First-principles data

Q: What does r2SCAN+D4 give for Al$_2$GeSe$_3$Br$_2$ in P$\bar{3}$m1?
A: The ΔE$_f$ is -0.87 eV per atom.

Q: What does DFT-r2SCAN give for MgTaN2 in P63/mmc (remark: the magnetic order is undecided)?
A: The largest atom-resolved magnetic moment is 0.25 μB, the saturation magnetization is 0.20 T, the Fermi-level spin polarization magnitude is 61 % and the E(lowest non-FM order) − E(FM) is 0.0 meV per magnetic atom.

Q: What does a learned potential, on a structure that the potential relaxed and DFT didn't give for Y$_2$ScIr$_3$Al$_8$ in Cmcm?
A: The mean atomic volume of the structure optimised with a machine-learned potential and not with DFT is 17.07 A^3/atom, the MLFF formation energy E$_{form}$ of the MLFF-optimised structure without DFT re-optimisation is -0.835 eV per atom and the MLIP energy above competing phases (MLIP-relaxed structure, no DFT relaxation) is 72 meV per atom.

Q: What does DFT-HSE06 give for Br$_3$Cl in Pmmn?
A: The calculated minimum direct band gap is 2.75 eV.